First-principles data

PBE run on orthorhombic Nb2AsP (Imm2), (0 1 0) facet, film thickness 5.1 Å finished: electron work function = 4.06 eV
r2SCAN run on tantalum disulfide, iron incorporated on the tantalum sublattice in a sheet, 1-in-12 replacement (remark: doubtful) finished: electron work function = 5.29 eV
rev-vdW-DF2 run on NiAl3 (C2/m), (010) surface, 4.2 Å film finished: electron work function = 4.69 eV
r2SCAN run on SrPb (Cmcm), (010) surface, 12.4 Å film finished: electron work function = 2.20 eV
SCAN run on trigonal MoSeTe (P3m1), sheet, 4 monolayers (remark: doubtful) finished: electron work function = 4.15 eV
r²SCAN+SOC run on TaWGe2Si2, (100) film, thickness t ≈ 8 Å (ordered-cell indices), Sn substitution at the outermost Ge sites finished: electron work function = 4.66 eV
r2SCAN run on orthorhombic IrPtSi2 (Pmn21), (1 0 0) facet, film thickness 7.1 Å finished: electron work function = 4.95 eV
revPBE run on cubic NiSiAs (F-43m), (1 1 0) facet, film thickness 3.9 Å finished: electron work function = 4.49 eV